Computed values

We ran HISS on C on O's site with added H near the interface of amorphous HfO2 on amorphous InGaZn4O7 (0.2 Å into the amorphous HfO2 from interface 1) (remark: one site in one model; one charge is only metastable; the passivant doesn't stay bonded at the defect; includes a wider rearrangement of the stack; its depth differs with its charge; the same calculation in HSE06 missed its lab check) and found that its (+1/0) charge transition level above the a-InGaZn₄O₇ VBM is 4.43 eV.

When C-on-O substitutional defect near the amorphous Al₂O₃/amorphous InGaZn₄O₇ heterointerface (0.3 Å into the a-Al₂O₃ from interface 1) is calculated with HISS (remark: one site in one model; includes a wider rearrangement of the stack; the same calculation in HSE06 missed its lab check), the (+4/+2) charge transition level above the a-InGaZn₄O₇ VBM is 2.57 eV, the (+2/0) charge transition level above the a-InGaZn₄O₇ VBM is 3.15 eV and the (0/-2) charge transition level above the a-InGaZn₄O₇ VBM is 3.33 eV.